Calculated properties

DFT (PBEsol) predicts that tetragonal ordered HfTa$_{0.5}$Nb$_{0.5}$Cr$_4$ (space group P$\bar{4}$m2) has an elastic modulus C$_{33}$ of 336.5 GPa, an elastic modulus C$_{44}$ of 91.20 GPa, a Poisson's ratio (Hill) of 0.334, a speed of sound (longitudinal, polycrystalline) of 5.743 km s⁻¹, a transverse elastic wave velocity in the polycrystal of 2.866 km s⁻¹ and a θ$_D$^el of 398.4 K. DFT (PBEsol) gives Rb5AgAs2 (space group R-3m) a θ$_D$^el of 131.8 K. DFT (r2SCAN) gives tetragonal LaAsO$_4$ (space group I4$_1$/amd) (on the lattice of LaVO4) an electron band mass of 0.57 m₀. hybrid DFT (HSE06) gives orthorhombic PdZn$_4$ (space group Immm) (on the lattice of PdCu4) a near-Fermi-level density of states (DOS, window half-width ≈ 0.2 eV) of 0.221 states/eV per atom.